DFT results

Crystal; System; Method; Remark; Quadrupole coupling C_Q of ⁶⁷Zn [MHz]
amorphous InGaZnO4 of low density (5.53 g/cm³); Zn atom (bonded to 4 O at 1.90 to 2.06 Å), defect-free, quenched sample 5; LAK on r2SCAN geometries; "such values missed their lab check; a learned potential made the glass"; -21.6
non-crystalline In–Ga–Zn oxide with [In]:[Ga]:[Zn] = 5:1:6; "Zn atom (bonded to 4 O; 3.39 Å from the defect) at interstitial H (charge -1; as H on metal; nearest metals Zn at 1.9 Å, In at 2.0 Å, In at 2.2 Å, Zn at 3.2 Å and Ga at 3.3 Å)"; HSE06 on r2SCAN geometries; "such values missed their lab check; a learned potential made the glass; usually not the lowest form at this charge"; 17.6